Within r²SCAN, AgCuIrMg3Y3 (space group P-6) is found to have a bandwidth of hyperbolic dispersion of 0.00 eV and a mean interband ε″ (800–2500 nm) of 41.

Within r²SCAN+rVV10, C7H5N3O2 (space group P-1) is found to have an electron density-of-states effective mass of 2.5 mₑ, a Nc at 300 K of 9.8e+19 per cm³, an energy separation to the next conduction band of 0.06 eV, a hole effective mass of 3.7 mₑ, a hole density-of-states effective mass of 4.4 mₑ and a valence-band effective DOS at 300 K of 2.3e+20 per cm³.

Within r²SCAN, Zn2RhBaGe (space group P4/mmm) is found to have an absorptive part of the interband relative permittivity at 3 eV of 17 and an absorptive part of the interband relative permittivity at 5 eV of 5.9.

Within r²SCAN, WMg2AgO6 (space group P1) is found to have an average net Bader charge per Ag atom of 1.00 e, an average net Bader charge per Mg atom of 1.77 e, an average net Bader charge per W atom of 3.11 e and an average net Bader charge per O atom of -1.27 e.

La2AtBr5 (space group Pm) was studied in r²SCAN+rVV10, where its E above hull equals 14 meV/atom, its crystallographic density Dx equals 5.63 g/cc and its formation energy per atom including spin-orbit coupling equals -2.125 eV per atom.

Within r²SCAN, CrInLa3S7 (space group P1) is found to have a formation energy per atom of -1.9 eV per atom.

TiSc4O4Se4 (space group C2/m) was studied in r²SCAN, where its hole effective mass along [010] equals 0.13 mₑ, its mh* (16° from a) equals 1.9 mₑ and its hole effective mass at 16° from the c* axis equals 5.8 mₑ.

SrHClF2 (space group P2_1/m) was studied in r²SCAN shifted to the HSE06 gap, where its absorption threshold for vertical transitions at α = 1 μm⁻¹ equals 7.17 eV, its calculated E_onset − Eg equals 0.12 eV, its absorption threshold for vertical transitions at α = 10 μm⁻¹ equals 8.50 eV, its coefficient of direct absorption for 589 nm light equals 0.00 per μm and its η_max of an ideal 0.5 μm thick solar cell (direct transitions only) equals 0.0 %.

Rh5Zr2As (space group Pbam) was studied in r²SCAN, where its zirconium 4d occupation number per atom equals 2.8, its occupied Zr 4d band center relative to the Fermi level equals -3.48 eV, its rhodium 4d occupation number per atom equals 8.3, its occupied Rh 4d band center relative to the Fermi level equals -2.94 eV, its arsenic 4s occupation number per atom equals 1.5 and its occupied As 4s band center relative to the Fermi level equals -12.74 eV.

Zn2YSr (space group P4/mmm) was studied in r²SCAN, where its average QTAIM atomic volume of Sr equals 19.7 Å^3, its average QTAIM atomic volume of Y equals 19.5 Å^3 and its average QTAIM atomic volume of Zn equals 31.0 Å^3.

Within r²SCAN, Al3Ni2Mg (space group P4/mmm) is found to have an intensity reflection coefficient at 450 nm of 54 %, an intensity reflection coefficient at 550 nm of 56 %, an intensity reflection coefficient at 633 nm of 58 % and an intensity reflection coefficient at 650 nm of 60 %.

SrCuTe2O6 (space group C2/c) was studied in r²SCAN, where its formation energy per atom equals -1.5 eV per atom.